DFT results

We ran r²SCAN on N_O in amorphous In-Ga oxide (In:Ga = 1:1) (at an O site with original bond lengths of 1.90 and 1.92 Å (Ga–O) and 2.24 Å (In–O), E_F at the CBM, relative to ½N₂ and ½O₂) (remark: a learned potential made the glass; not checked against measurements, and a related check on crystals missed; one site in one model; may include the glass's own relaxation; includes a lasting rearrangement of the glass) and found that its formation energy in charge state +1 is 4.94 eV.

We ran rev-vdW-DF2 on COOH adsorbed on the Cu(111) surface (remark: this method missed its lab check) and found that its formation energy referenced to gas-phase H₂O, CH₄ and H₂ is 2.14 eV.

We ran HSE on an interstitial H2O (molecular or as 2 OH) in a-In-Ga-Zn-O with In:Ga:Zn = 1:1:4 (at a site beside a void where it rests at charge 0 as two hydroxyls, with O bonded to In at 2.12 Å, In at 2.23 Å, and O bonded to Zn at 1.97 Å, In at 2.20 Å, Zn at 2.43 Å, Fermi level at the conduction band minimum, against water vapour) (remark: a learned potential made the glass; not checked against measurements, and a related check on crystals missed; without dispersion; one site in one model; includes a lasting rearrangement of the glass) and found that its formation energy in charge state 0 is -1.20 eV.

When V_O defect in the interface region of a-Al₂O₃ on a-InGa₃Zn₂O₈ (with the Fermi level at the a-InGa₃Zn₂O₈ VBM and O₂ molecules as reference state, 1.2 Å into a-Al₂O₃ from interface 2, 3 aluminum neighbors) is calculated with HSE (remark: one site in one model; not checked against measurements), the defect formation energy in charge state 0 is 6.28 eV.

We ran RPBE//rev-vdW-DF2 on SiHOCH(CH2N(CH3)2)(CH3) adsorbed on Ni-terminated δ-Ni2Si(100) (axes b < a < c) (remark: the same calculation in rev-vdW-DF2 missed its lab check) and found that its formation energy relative to CH₄(g), NH₃(g), H₂O(g), SiH₄(g) and H₂(g) is 4.40 eV.

We ran HISS on interstitial oxygen in amorphous indium gallium zinc oxide (In:Ga:Zn = 4:1:1) (at a site where it rests at charge 0 as a peroxide ion, with O bonded to Ga at 1.89 Å, In at 2.26 Å, and O bonded to Zn at 1.98 Å, In at 2.21 Å, Ga at 2.21 Å, Fermi level at the conduction band minimum, against ½O2) (remark: a learned potential made the glass; not checked against measurements, and a related check on crystals missed; one site in one model; includes a lasting rearrangement of the glass) and found that its formation energy in charge state -2 is -2.10 eV.

We ran rev-vdW-DF2 on CCCC adsorbed on the Si-terminated NiSi₂(111) surface (remark: this method missed its lab check; the surface itself rearranges) and found that its ΔE_form (ref. CH₄(g) and H₂(g)) is 8.72 eV.

We ran optB88-vdW//rev-vdW-DF2 on CH₂CH(CH)O adsorbed on the Ir(111) surface (remark: the same calculation in rev-vdW-DF2 missed its lab check) and found that its formation energy referenced to gas-phase CH₄, H₂O and H₂ is 3.40 eV.

When CCHC(C)O adsorbed on the Mo(110) surface is calculated with optB88-vdW//rev-vdW-DF2 (remark: the same calculation in rev-vdW-DF2 missed its lab check), the formation energy referenced to gas-phase CH₄, H₂O and H₂ is 3.63 eV.

We ran r²SCAN on interstitial fluorine in amorphous indium gallium zinc oxide (In:Ga:Zn = 1:3:6) (site of a twofold-coordinated fluoride anion at charge -1, F–Ga distances of 1.91 and 2.02 Å, Fermi energy at the conduction band edge, with respect to ½F₂) (remark: a learned potential made the glass; not checked against measurements; one site in one model) and found that its formation energy in charge state -1 is -3.40 eV.

We ran r2SCAN+rVV10//rev-vdW-DF2 on CH₃CC adsorbed on the W(110) surface (remark: the same calculation in rev-vdW-DF2 missed its lab check) and found that its ΔE_form (ref. CH₄(g) and H₂(g)) is 1.17 eV.

When CH₃N* on the Si-terminated hexagonal MoSi₂(101̄1) surface is calculated with RPBE//rev-vdW-DF2 (remark: the same calculation in rev-vdW-DF2 missed its lab check), the formation energy referenced to gas-phase CH₄, NH₃ and H₂ is 0.98 eV.

When interstitial O in amorphous Ga-Zn-O with an Ga/Zn atomic ratio of 1/2 (at a site where it rests at charge 0 as a peroxide ion, with O bonded to Zn at 1.97 Å, Zn at 2.04 Å, Zn at 2.20 Å, and O bonded to Zn at 2.01 Å, Ga at 2.20 Å, Zn at 2.50 Å, Fermi level at the conduction band minimum, against ½O2) is calculated with HISS (remark: a learned potential made the glass; not checked against measurements, and a related check on crystals missed; one site in one model), the formation energy in charge state 0 is 0.27 eV.

We ran HISS on the O-site F dopant in amorphous InGaZnO (In/Ga/Zn = 2/3/1) (O site originally coordinated by two Ga (1.94, 2.06 Å) and two In (2.23, 2.37 Å), Fermi level at the CBM, relative to ½F₂ and ½O₂) (remark: a learned potential made the glass; not checked against measurements; one site in one model) and found that its formation energy in charge state +1 is -0.59 eV and its formation energy in charge state -1 is 0.70 eV.

When a single N-for-O substitution in an amorphous InGaZnO₄ model obtained by cooling at 3 K ps⁻¹ (O site, originally CN = 3 with r(O–Ga) = 1.89, 1.89, 1.92 Å, E_C − E_F = 0, w.r.t. ½N₂ and ½O₂) is calculated with DD-PBE0 (remark: a learned potential made the glass; not checked against measurements, and a related check on crystals missed; one site in one model; includes a lasting rearrangement of the glass), the formation energy in charge state +1 is 5.49 eV.

When NH adsorbed on CoSi₂(110) exposing both Co and Si atoms is calculated with r2SCAN+rVV10//rev-vdW-DF2 (remark: the same calculation in rev-vdW-DF2 missed its lab check), the ΔE_form (ref. NH₃(g) and H₂(g)) is -0.73 eV.

We ran r2SCAN+rVV10//rev-vdW-DF2 on MoONCl₃ adsorbed on the Mo/N-terminated (001) surface of β-Mo₂N (remark: the same calculation in rev-vdW-DF2 missed its lab check; some starts fell apart, so it may be short-lived) and found that its energy of formation from Mo(s), HCl(g), NH₃(g), H₂O(g) and H₂(g) is -5.48 eV.

We ran rev-vdW-DF2 on CCHCO adsorbed on Rh(111) (remark: this method missed its lab check) and found that its formation energy referenced to gas-phase CH₄, H₂O and H₂ is 3.71 eV.

When SiH adsorbed on the Ru(0001) surface is calculated with r2SCAN+rVV10//rev-vdW-DF2 (remark: the same calculation in rev-vdW-DF2 missed its lab check), the ΔE_form (ref. SiH₄(g) and H₂(g)) is -1.77 eV.

We ran r²SCAN on interstitial O in amorphous In-Ga-Zn oxide (In:Ga:Zn = 2:1:2) (at a site where it rests at charge 0 as a peroxide ion, with O bonded to Zn at 1.99 Å, Zn at 1.99 Å, and O bonded to Zn at 1.96 Å, In at 2.24 Å, Fermi level at the conduction band minimum, against ½O2) (remark: a learned potential made the glass; not checked against measurements, and a related check on crystals missed; a single hole may be bound too weakly; one site in one model; a lower form of another sort isn't counted) and found that its formation energy in charge state -1 is 0.30 eV.

When self-trapped holes (a peroxide at charge +2) in amorphous In-Ga-Zn oxide (In:Ga:Zn = 3:2:1) (on atoms within a few Å of an O site at the top of the valence band, originally bonded to In at 2.01 Å, In at 2.04 Å, In at 2.11 Å, Fermi level at the conduction band minimum, against the perfect film) is calculated with HSE (remark: a learned potential made the glass; not checked against measurements, and a related check on crystals missed; a single hole may be bound too weakly; one site in one model), the formation energy in charge state +1 is 1.63 eV.

We ran r2SCAN+rVV10//rev-vdW-DF2 on atomic Si adsorbed on Si-terminated NbSi2(10-12) (remark: the same calculation in rev-vdW-DF2 missed its lab check) and found that its ΔE_form (ref. SiH₄(g) and H₂(g)) is -0.24 eV.

We ran r²SCAN on the O-site N dopant in amorphous InGaZnO (In/Ga/Zn = 1/3/2) (at an O site with original bond lengths of 1.86 and 1.89 Å (Ga–O) and 2.19 Å (In–O), E_F at the CBM, relative to ½N₂ and ½O₂) (remark: a learned potential made the glass; not checked against measurements, and a related check on crystals missed; a single hole may be bound too weakly; one site in one model) and found that its formation energy in charge state 0 is 5.00 eV.

We ran RPBE//rev-vdW-DF2 on Ni(cyclo[C(CHCH3)CHCHCHCH]) adsorbed on Al/Ni-terminated NiAl(110) (remark: the same calculation in rev-vdW-DF2 missed its lab check) and found that its ΔE_f (vs. Ni(s), CH₄(g), H₂(g)) is 8.80 eV.

We ran optB88-vdW//rev-vdW-DF2 on Ta(HN(CH3)2)(NH) adsorbed on N-terminated ε-TaN(10-11) (remark: the same calculation in rev-vdW-DF2 missed its lab check) and found that its formation energy (reference phases: Ta(s), CH₄(g), NH₃(g), H₂(g)) is -0.60 eV.

We ran rev-vdW-DF2 on SiF2N(CH3)2 adsorbed on Si-terminated tetragonal WSi2(112) (remark: this method missed its lab check) and found that its formation energy relative to CH₄(g), NH₃(g), SiH₄(g), HF(g) and H₂(g) is -2.82 eV.

We ran r2SCAN+rVV10//rev-vdW-DF2 on OSiO on the Si-terminated PtSi(011) surface (axes b < a < c) (remark: the same calculation in rev-vdW-DF2 missed its lab check) and found that its formation energy referenced to gas-phase H₂O, SiH₄ and H₂ is -3.18 eV.

When SiClN(CH₃)₂ adsorbed on CoSi(100) exposing both Co and Si atoms is calculated with rev-vdW-DF2 (remark: this method missed its lab check), the formation energy relative to CH₄(g), NH₃(g), SiH₄(g), HCl(g) and H₂(g) is -0.90 eV.

We ran optB88-vdW//rev-vdW-DF2 on a cyclo[CH₂CH₂CH₂CH₂CH] ring adsorbed on the Si-terminated TiSi₂(111) surface (C54 structure) (remark: the same calculation in rev-vdW-DF2 missed its lab check) and found that its ΔE_form (ref. CH₄(g) and H₂(g)) is 3.38 eV.

We ran r²SCAN on V_O near the m-HfO₂(001)/a-SiO₂ interface (3.5 Å into the monoclinic HfO2 from interface 2, at a site bonded to 3 Hf, Fermi level at the VBM of monoclinic HfO2, against O2 molecules) (remark: one site in one model; the defect moves or rebonds away from this site; not checked against measurements) and found that its defect formation energy in charge state +2 is 0.21 eV.

When Al(Me-amd)(CH₃) surface species on Al/Co-terminated CoAl(110) (Me-amd: N,N'-dimethylacetamidinate) is calculated with rev-vdW-DF2 (remark: this method missed its lab check), the formation energy (reference phases: Al(s), CH₄(g), NH₃(g), H₂(g)) is 2.13 eV.

When CHNH₂ adsorbed on IrAl(110) exposing both Al and Ir atoms is calculated with rev-vdW-DF2 (remark: this method missed its lab check), the formation energy referenced to gas-phase CH₄, NH₃ and H₂ is 0.68 eV.